1. V7Co in I4/mmm: r2SCAN Fermi-level DOS projected onto V 3d orbitals (per eV per V atom) 0.83, Fermi-level DOS projected onto Co 3d orbitals (per eV per Co atom) 0.47
2. ZrPd₆Au in P4/mmm, No. 123: r2SCAN Fermi-level DOS projected onto Zr 4d orbitals (per eV per Zr atom) 0.26, Fermi-level DOS projected onto Pd 4d orbitals (per eV per Pd atom) 0.52, Fermi-level DOS projected onto Au 5d orbitals (per eV per Au atom) 0.16
3. Nb4WSi3 in I4/mcm: r2SCAN Fermi-level DOS projected onto Nb 4d orbitals (per eV per Nb atom) 0.85, Fermi-level DOS projected onto W 5d orbitals (per eV per W atom) 0.82, Fermi-level DOS projected onto Si 3p orbitals (per eV per Si atom) 0.16
4. La₂Ni₃IrGe₄ in P4mm, No. 99: r2SCAN Fermi-level DOS projected onto La 5d orbitals (per eV per La atom) 0.66, Fermi-level DOS projected onto La 4f orbitals (per eV per La atom) 0.078, Fermi-level DOS projected onto Ni 3d orbitals (per eV per Ni atom) 0.66, Fermi-level DOS projected onto Ir 5d orbitals (per eV per Ir atom) 0.42, Fermi-level DOS projected onto Ge 4s orbitals (per eV per Ge atom) 0.037, Fermi-level DOS projected onto Ge 4p orbitals (per eV per Ge atom) 0.39
5. LaMnNiGe₂ in I4̄m2, No. 119: r2SCAN Fermi-level DOS projected onto La 5d orbitals (per eV per La atom) 0.34, Fermi-level DOS projected onto La 4f orbitals (per eV per La atom) 0.066, Fermi-level DOS projected onto Mn 3d orbitals (per eV per Mn atom) 0.30, Fermi-level DOS projected onto Ni 3d orbitals (per eV per Ni atom) 0.49, Fermi-level DOS projected onto Ge 4s orbitals (per eV per Ge atom) 0.024, Fermi-level DOS projected onto Ge 4p orbitals (per eV per Ge atom) 0.21
6. CaPd₂Sn in Pmmn, No. 59: r2SCAN Fermi-level DOS projected onto Ca 3d orbitals (per eV per Ca atom) 0.20, Fermi-level DOS projected onto Pd 4d orbitals (per eV per Pd atom) 0.22, Fermi-level DOS projected onto Sn 5s orbitals (per eV per Sn atom) 0.044, Fermi-level DOS projected onto Sn 5p orbitals (per eV per Sn atom) 0.58
7. Mo2Rh3Pt3 in Pm: r2SCAN Fermi-level DOS projected onto Mo 4d orbitals (per eV per Mo atom) 1.48, Fermi-level DOS projected onto Rh 4d orbitals (per eV per Rh atom) 1.27, Fermi-level DOS projected onto Pt 5d orbitals (per eV per Pt atom) 0.74
8. La2SnN in Cccm: r²SCAN+rVV10 Fermi-level DOS projected onto La 5d orbitals (per eV per La atom) 0.36, Fermi-level DOS projected onto La 4f orbitals (per eV per La atom) 0.039, Fermi-level DOS projected onto Sn 5s orbitals (per eV per Sn atom) 0.023, Fermi-level DOS projected onto Sn 5p orbitals (per eV per Sn atom) 0.46, Fermi-level DOS projected onto N 2p orbitals (per eV per N atom) 0.049
9. ordered La₄Sb₁.₅P₁.₅ in C2, No. 5: r²SCAN+rVV10 Fermi-level DOS projected onto La 5d orbitals (per eV per La atom) 1.16, Fermi-level DOS projected onto La 4f orbitals (per eV per La atom) 0.11, Fermi-level DOS projected onto Sb 5s orbitals (per eV per Sb atom) 0.008, Fermi-level DOS projected onto Sb 5p orbitals (per eV per Sb atom) 0.14, Fermi-level DOS projected onto P 3p orbitals (per eV per P atom) 0.12
10. W3CrP8 in Cm: r2SCAN Fermi-level DOS projected onto W 5d orbitals (per eV per W atom) 0.29, Fermi-level DOS projected onto Cr 3d orbitals (per eV per Cr atom) 0.46, Fermi-level DOS projected onto P 3p orbitals (per eV per P atom) 0.075
11. Sc2Zn3Al3 in Pmmm: r2SCAN Fermi-level DOS projected onto Sc 3d orbitals (per eV per Sc atom) 0.88, Fermi-level DOS projected onto Zn 3d orbitals (per eV per Zn atom) 0.015, Fermi-level DOS projected onto Al 3p orbitals (per eV per Al atom) 0.30
12. YCu2Al2 in I4/mmm: r2SCAN Fermi-level DOS projected onto Y 4d orbitals (per eV per Y atom) 0.84, Fermi-level DOS projected onto Cu 3d orbitals (per eV per Cu atom) 0.11, Fermi-level DOS projected onto Al 3p orbitals (per eV per Al atom) 0.41
13. PdCu2Zn5 in I4/mmm: r2SCAN Fermi-level DOS projected onto Pd 4d orbitals (per eV per Pd atom) 0.18, Fermi-level DOS projected onto Cu 3d orbitals (per eV per Cu atom) 0.069, Fermi-level DOS projected onto Zn 3d orbitals (per eV per Zn atom) 0.006
14. La₂PdPt₃Sn₂ in P3m1, No. 156: r2SCAN Fermi-level DOS projected onto La 5d orbitals (per eV per La atom) 0.55, Fermi-level DOS projected onto La 4f orbitals (per eV per La atom) 0.076, Fermi-level DOS projected onto Pd 4d orbitals (per eV per Pd atom) 0.22, Fermi-level DOS projected onto Pt 5d orbitals (per eV per Pt atom) 0.22, Fermi-level DOS projected onto Sn 5s orbitals (per eV per Sn atom) 0.035, Fermi-level DOS projected onto Sn 5p orbitals (per eV per Sn atom) 0.70
15. BaPd2As in I41/amd: r²SCAN+rVV10 Fermi-level DOS projected onto Ba 5d orbitals (per eV per Ba atom) 0.13, Fermi-level DOS projected onto Pd 4d orbitals (per eV per Pd atom) 0.22, Fermi-level DOS projected onto As 4s orbitals (per eV per As atom) 0.006, Fermi-level DOS projected onto As 4p orbitals (per eV per As atom) 0.43
16. La3Pd2Si3 in Cmcm: r2SCAN Fermi-level DOS projected onto La 5d orbitals (per eV per La atom) 0.44, Fermi-level DOS projected onto La 4f orbitals (per eV per La atom) 0.071, Fermi-level DOS projected onto Pd 4d orbitals (per eV per Pd atom) 0.23, Fermi-level DOS projected onto Si 3p orbitals (per eV per Si atom) 0.53
17. ScMgPd4Sn2 in R-3m: r2SCAN Fermi-level DOS projected onto Sc 3d orbitals (per eV per Sc atom) 0.68, Fermi-level DOS projected onto Pd 4d orbitals (per eV per Pd atom) 0.23, Fermi-level DOS projected onto Sn 5s orbitals (per eV per Sn atom) 0.057, Fermi-level DOS projected onto Sn 5p orbitals (per eV per Sn atom) 0.58
18. Ag₃MnF₈ in R3̄, No. 148: r²SCAN+U Fermi-level DOS projected onto Ag 4d orbitals (per eV per Ag atom) 1.03, Fermi-level DOS projected onto Mn 3d orbitals (per eV per Mn atom) 0.21, Fermi-level DOS projected onto F 2p orbitals (per eV per F atom) 0.16
19. TiTaNb in Fmm2, No. 42: r2SCAN Fermi-level DOS projected onto Ti 3d orbitals (per eV per Ti atom) 1.44, Fermi-level DOS projected onto Ta 5d orbitals (per eV per Ta atom) 1.04, Fermi-level DOS projected onto Nb 4d orbitals (per eV per Nb atom) 1.07
20. Sr₂AgSn₃ in Pmm2, No. 25: r2SCAN Fermi-level DOS projected onto Sr 4d orbitals (per eV per Sr atom) 0.35, Fermi-level DOS projected onto Ag 4d orbitals (per eV per Ag atom) 0.046, Fermi-level DOS projected onto Sn 5s orbitals (per eV per Sn atom) 0.037, Fermi-level DOS projected onto Sn 5p orbitals (per eV per Sn atom) 0.36
21. NbV4W5 in P4/mmm: r2SCAN Fermi-level DOS projected onto Nb 4d orbitals (per eV per Nb atom) 0.47, Fermi-level DOS projected onto V 3d orbitals (per eV per V atom) 0.79, Fermi-level DOS projected onto W 5d orbitals (per eV per W atom) 0.59
22. Hf₄Ni₁₅Al in P4/mmm, No. 123: r2SCAN Fermi-level DOS projected onto Hf 5d orbitals (per eV per Hf atom) 0.057, Fermi-level DOS projected onto Ni 3d orbitals (per eV per Ni atom) 0.26, Fermi-level DOS projected onto Al 3p orbitals (per eV per Al atom) 0.060
23. Mn2Pt8Zn in C2/m: r2SCAN Fermi-level DOS projected onto Mn 3d orbitals (per eV per Mn atom) 0.22, Fermi-level DOS projected onto Pt 5d orbitals (per eV per Pt atom) 0.80, Fermi-level DOS projected onto Zn 3d orbitals (per eV per Zn atom) 0.009
24. Ca2RhTiO6 in P21/c: r2SCAN Fermi-level DOS projected onto Ca 3d orbitals (per eV per Ca atom) 0.040, Fermi-level DOS projected onto Rh 4d orbitals (per eV per Rh atom) 2.05, Fermi-level DOS projected onto Ti 3d orbitals (per eV per Ti atom) 0.045, Fermi-level DOS projected onto O 2p orbitals (per eV per O atom) 0.29